DFT results

compound, symmetry, theory, Ni-3d N(EF) per eV per Ni atom, As-4s N(EF) per eV per As atom, As-4p N(EF) per eV per As atom, P-3p N(EF) per eV per P atom
Ni7AsP2, I4/mmm, r2SCAN, 0.78, 0.11, 0.38, 0.39